Computed values

[ωB97M-V/C-PCM//B3LYP-D4] Si–C scission (cluster: Si(OSiH3)3-CH3, model for: low-k OSG, etchant: H3PO4, solvent: water), 3 additional explicit water molecules, 1 M etchant, direct pathway without adduct formation (remark: this method missed its lab check; the change with temperature is unreliable): log10 of the reaction rate per bond in 1/s from the Eyring equation at 80 °C with 1 M etchant = -17.6, log10 of the reaction rate per bond in 1/s from the Eyring equation at 160 °C with 1 M etchant = -14.1
[PBEsol ΔSCF on r2SCAN+rVV10 geometries] pristine (0001) facet of α-phase Al2O3, surface Al atom (bonded to 3 O, and to C of the adsorbate; 0.5 Å above the adsorbate-free surface's top heavy atom; one of 2 alike) beside intact adsorbed MgCp2, surface coverage 0.73 nm⁻² (remark: its lab check passed, but had no case like this; partly dissociated, with a bond stretched by over 18%): Al 2p3/2 relative binding energy (substrate line set to zero) = -0.47 eV
[r2SCAN+rVV10] H-terminated GaN(0001), neutral Mg atom on Ga's site, θ_H = 0.75 ML, cell area 1.05 nm² (remark: the polar slab has an unscreened field): Bader charge of the Mg atom (in the top atomic layer (a threefold site)) = 1.69 e, Bader charge of the Mg atom (in the third atomic layer) = 1.69 e, Bader charge of the Mg atom (in the fifth atomic layer) = 1.70 e
[HSE06-D3(BJ)//r2SCAN+rVV10] H-covered Si0.75Ge0.25(001)-2×1, coherently strained to Si (−1.0% in-plane strain), reaction H* + H* → H2(g) (recombinative desorption) at the two atoms of one dimer (Si-H and Si-H), 2.36 nm² surface cell (remark: r2SCAN+rVV10 missed its lab check on barriers; one random arrangement of the alloy): energy barrier = 2.64 eV, reverse barrier from the adsorbed products = 0.56 eV
[r2SCAN+rVV10] WCl6 adsorbed on bare Ru(0001), coverage 0.99 per nm², intact (remark: at best metastable, as a reacted form is lower in r2SCAN+rVV10): length of the shortest adsorbate-to-surface W-Ru bond = 3.00 angstrom, length of the shortest adsorbate-to-surface Cl-Ru bond = 2.37 angstrom, largest change in d(W–Cl) from the free to the adsorbed molecule = 0.205 angstrom
[a collision-limit estimate on ωB97M-V//PBE0-D3(BJ)] gas-phase reaction [Al(NH2)3]2 → 2 Al(NH2)3 (remark: not checked against measurements; a structure keeps a stray imaginary mode): log10 of the upper limit to the high-pressure-limit rate constant (s⁻¹) at 200 °C = -4.4, log10 of the upper limit to the high-pressure-limit rate constant (s⁻¹) at 300 °C = -0.4, log10 of the upper limit to the high-pressure-limit rate constant (s⁻¹) at 400 °C = 2.5
[LC-ωPBE-D3(BJ)/SMD//B3LYP-D4] the aqueous cleavage of the Sn-O bond of Sn(OH)3-OZn(OH)(H2O)2 (a cluster model of an oxide of In, Ga, Zn or Sn, such as IGZO or ITO) by HF2⁻, 3 further explicit waters, etchant at 1 mol/L, a path on which the metal first binds the new group (remark: this method missed its lab check; includes the metal's uptake of water; the metal may hold too few waters; forms with a further bridge, which can be much lower, were left out): complexation free energy at 25 °C (reactant complex minus separated reactants) = -75.0 kJ mol⁻¹, ΔG_TS1 relative to the sum of the isolated reactants (Sn–F bond making, T = 25 °C) = -60.2 kJ mol⁻¹, G(first intermediate) − G(separated reactants) at 25 °C (intermediate with the bond intact and a new non-water group on the metal) = -117.0 kJ mol⁻¹, ΔG(separated reactants → Int2) at 25 °C, with the bond still intact and a new ligand other than water on the metal = -74.2 kJ mol⁻¹, Gibbs free energy change from the isolated reactants to transition state 3 (tin–oxygen bond scission) at 25 °C = -67.9 kJ mol⁻¹, relative Gibbs energy of the post-reaction complex (25 °C, separated reactants as zero) = -114.6 kJ mol⁻¹
[ωB97X-D3(BJ)] gaseous BMe2(OH2)⁻, singlet, in loosely held pieces, anion of: aquadimethylboron: ZPVE = 2.600 eV